Calculated properties

| crystal | symmetry | system | experimental value | method | calculated VBM–CBM gap [eV] |
|---|---|---|---|---|---|
| YRu4Si6 | I-42m, No. 121 | uniaxially strained by -1.5% along [110] | - | rSCAN | 0.0 |
| scheelite-type BaMoO4 | - | - | optical gap 4.47 eV (scheelite, powder, ball-milled 30 min at 850 rpm, crystallite size 27 nm, UV-Vis absorption) | DD-r²SCANH | 7.0 |
| half-Heusler TiPtGe | F-43m | +3.6% shear strain between [001] and [110] | - | DFT (LDA) | 0.7 |
| Sc2Se3 | R-3 | - | Sc2Se3 (Fddd): band gap 2.13 eV | B3LYP | 2.2 |
| VCoGe | F-43m, No. 216 | - | - | DFT-HSE06 | 1.6 |
| C3H2F6O4S2 | P21, No. 4 | pressure: 2 GPa | - | r²SCAN+D3(BJ) | 5.9 |
| ordered Mg0.5Zn0.5Se | P-6m2, No. 187 | uniaxially strained by +3% along [0001] | - | DFT-PBEsol | 0.0 |
| NaScO2 | R-3m | - | - | PBEsol+U | 1.9 |
| ordered Ta0.8Nb0.2Se2 | Cm, No. 8 | - | - | HSE03 | 0.0 |
| CaVAsO6 | P312 | - | - | LC-ωPBE | 8.5 |
| Ti2SiWC4 | P3m1 | - | - | DFT-r2SCAN | 0.0 |
| LaBiCu2O4 | P-3m1, No. 164 | same cell size and shape as LaYCu2O4 | - | DFT-PBEsol | 1.0 |